With DFT (PBE), we obtain for Zr5Sn2S12 [No. 164] a volume of 28.1 Å³/atom.

Calculations on Co4I3Br3Cl2 [No. 3] with r2SCAN+U+rVV10 yield a volume of 31.0 Å³/atom.

Calculations on La2AuI2 [No. 166] with r2SCAN+D3 yield a magnetization M of 0.15 Bohr magnetons per atom.

Calculations on LiLa4AlSi4 [No. 83] with r2SCAN+rVV10 yield a maximum on-site magnetic moment of 0.08 μB, a saturation magnetic polarisation Js of 0.05 T, an absolute spin polarisation at the Fermi level of 1 % and a ferromagnetic stabilization energy relative to the lowest competing magnetic order of 25 meV per magnetic atom.

Calculations on MgMn2Ga2Si [P4mm] with r2SCAN+rVV10 yield a calculated density of 5.27 g/cm^3, an energy above the lowest-energy combination of other phases of 149 meV/atom, an E_coh per atom of 3.40 eV/atom and an electronic density of states at the Fermi level N(EF) of 0.37 per eV per atom.

Calculations on Lu2MgS4 [No. 227] with DFT (PBE) yield a heat of formation of -1.88 eV/atom.

With DFT (PBE), we obtain for NaLu4O4I5 [No. 6] a calculated density of 5.63 g/cm^3, an energy above the lowest-energy combination of other phases of 45 meV/atom and an E_coh per atom of 5.01 eV/atom.

With r2SCAN+rVV10, we obtain for K4Li2HgS4 [No. 12] a theoretical Eg (direct) of 2.50 eV.

Calculations on columbite titanium dioxide with r2SCANh yield a heat of formation of -3.36 eV/atom. When TiO2 (rutile, P42/mnm) is measured, the formation enthalpy is -944 kJ/mol (298 K).

With r2SCAN meta-GGA, we obtain for Zr2GeH [No. 140] a magnetization M of 0.00 Bohr magnetons per atom.

Calculations on Co8H [No. 225] (transition: Curie) with PBE force theorem, Monte Carlo yield a TC from force-theorem Jij of 1229 K.

Calculations on cobalt hydroxide fluoride (Co(OH)F) [No. 62] with r2SCAN+rVV10 yield a calculated density of 4.30 g/cm^3 and an E_coh per atom of 4.31 eV/atom.

Calculations on HgCdO2 [No. 63] with r2SCAN meta-GGA yield a heat of formation of -0.82 eV/atom.

With r2SCAN meta-GGA, we obtain for aluminum oxyhydroxide (AlO(OH)) [No. 19] a magnetization M of 0.00 Bohr magnetons per atom.

Calculations on Ga3Se2S [P3m1] with r2SCAN meta-GGA yield a magnetization M of 0.00 Bohr magnetons per atom.

With r2SCAN+U, we obtain for NaLiFe2O4 [No. 8] a theoretical Eg (direct) of 1.75 eV.

Calculations on Ba2N2(CN2) [C2/m] with r2SCAN meta-GGA yield a calculated density of 4.17 g/cm^3, an energy above the lowest-energy combination of other phases of 22 meV/atom, an E_coh per atom of 5.20 eV/atom and an electronic density of states at the Fermi level N(EF) of 0.23 per eV per atom.

With r2SCAN+rVV10, we obtain for Co2MnF6 [No. 71] a maximum on-site magnetic moment of 4.33 μB, a saturation magnetic polarisation Js of 0.00 T and a ferromagnetic stabilization energy relative to the lowest competing magnetic order of -21 meV per magnetic atom.

Calculations on AgBi2Se3Cl [No. 11] with DFT (PBE) yield a heat of formation of -0.44 eV/atom.

Calculations on SrLaNiO4 [No. 107] with r2SCAN+rVV10 (remark: the magnetic order is undecided) yield a maximum on-site magnetic moment of 0.98 μB, a saturation magnetic polarisation Js of 0.00 T, an absolute spin polarisation at the Fermi level of 0.0 % and a ferromagnetic stabilization energy relative to the lowest competing magnetic order of -1 meV per magnetic atom.

Calculations on TlAg3O3 [Pbcm] with r2SCAN meta-GGA yield a volume of 16.0 Å³/atom.

Calculations on Pr2NiFeO6 [No. 14] with r2SCAN+U (remark: 4f moments left out) yield a magnetization M of 0.60 Bohr magnetons per atom.

Calculations on RbScCr2O8 [C2/m] with HSE06 hybrid DFT yield a theoretical electronic band gap of 3.80 eV.

Calculations on LuBiO4 [No. 2] with r2SCAN meta-GGA yield a heat of formation of -2.18 eV/atom.

With r2SCAN meta-GGA, we obtain for Ca2Be2ZrN4 [No. 166] a volume of 11.1 Å³/atom.

Calculations on NaWF7 [Cm] with r2SCAN meta-GGA yield a heat of formation of -2.94 eV/atom.

Calculations on SrZn [No. 62] with r2SCAN meta-GGA yield a calculated density of 4.04 g/cm^3 and an E_coh per atom of 1.83 eV/atom.

Calculations on Co2Cu [P-3m1] with r2SCAN meta-GGA yield a heat of formation of 0.05 eV/atom.

With r2SCAN meta-GGA, we obtain for EuZrP2 [No. 166] a volume of 21.7 Å³/atom.

With PBEsol+DMFT at 600 K with J = 0.4 eV and a fixed double counting, we obtain for pyrite cobalt disulfide (j: 0.4, double counting: fixed, kelvin: 600) a spectral weight on magnetic ions normalised to the total at the poorer edge of the DMFT energy gap, assigned 0 if there is no gap or a broad band sets it of 0.0 %.

Calculations on potassium uranate (K2UO4) [No. 139] with r2SCAN+rVV10 yield a heat of formation of -2.87 eV/atom. Experiment gives K2UO4 (I4/mmm) a formation enthalpy of -1921.3 kJ/mol (298 K).

Calculations on LiMg2PtIn2 [No. 22] with DFT (PBE) yield a magnetization M of 0.00 Bohr magnetons per atom.